PET-MAD-S 1.6 (machine-learned potential) gives Co4ZrTaSi4 (space group Cmmm) (-1.6% biaxial strain in the (001) plane) a volume of 13 Å³ per atom.